Simulation summary

1. Hf1 N1 (space group P63/mmc, hexagonal): PET-OMAD-S (machine-learned potential) lowest optical phonon at the zone centre (negative if imaginary) 124.0 cm⁻¹
2. O6 Si2 Sn1 (space group C222, orthorhombic): r2SCAN meta-GGA calculated smallest direct gap 3.990 eV
3. Nb1 S2 Se2 W1 (space group P3m1, trigonal), under biaxial strain of -1.6% in the (0001) plane: PBE+D3(BJ) volume 18.7 Å³ per atom
4. Pb2 S1 Te1 (space group P4/mmm, tetragonal), +3.6% [110]/[001] shear strain: DFT (PBE) (remark: doubtful: the gap is so narrow that the bands may be crossed or inverted) calculated smallest direct gap 0.087 eV
5. Mn2PtPd3Ni6 (space group Pmm2): LAK magnetic moment 1.15 μB per atom
6. O4 Si1 Ti1 (space group Cmmm, orthorhombic): GW (G0W0 from PBE) calculated smallest direct gap 2.925 eV
7. Al1 B1 Ga2 P4 (space group P3m1, trigonal): DFT (PBEsol) density 3.474 g/cm³, mean distance to the nearest neighbour 2.210 Å, lattice constant a 3.673 Å, lattice constant c 12.32 Å, mean distance from the P site to its first shell of neighbours 2.264 Å
8. Ga4Te2SeS (space group P3m1): PBE+D3(BJ) calculated band gap 0.25 eV
9. Ba1 O6 Sr1 Ti1 Zr1 (space group Pmmm, orthorhombic): LAK electron effective mass 0.69 electron masses
10. La2NP (space group R-3m), -3% biaxial strain in the (0001) plane: DFT (PBE) mean Fermi velocity 3.507 10⁵ m/s, energy relative to the unstrained cell 21.77 meV/atom, mean in-plane stress, positive in tension -5.063 GPa
11. Hf1 O8 Si1 Ti1 Zr1 (space group I-4m2, tetragonal): revPBE calculated band gap 3.71 eV
12. zinc-blende SiGe (space group F-43m): optB88-vdW electron effective mass 0.26 electron masses